DFT-r2SCAN gives Sr4CuO5 [P2_1/m, No. 11] a magnetic moment per atom of 0.00 μB per atom. DFT-r2SCAN predicts that TiFe2Co4Si [R-3m, No. 166] has a magnetic moment per atom of 1.43 μB per atom. r²SCAN+rVV10 gives PbSnS2 [Pmc2_1, No. 26] a magnetic moment per atom of 0.00 μB per atom. r²SCAN+U gives Na2GeVO5 [P4/nmm, No. 129] (remark: the magnetic order is undecided) a magnetic moment per atom of 0.00 μB per atom. HSE06+D3 predicts that PdPt2S6 [P-31m, No. 162] has a magnetic moment per atom of 0.00 μB per atom. DFT-r2SCAN predicts that full-Heusler GdPd2Sb has a magnetic moment per atom of 0.00 μB per atom. DFT-PBE gives NbVCo2Sb2 [I-42d, No. 122] a magnetic moment per atom of 0.33 μB per atom. DFT-PBE gives LiInI4 [C2, No. 5] a magnetic moment per atom of 0.00 μB per atom.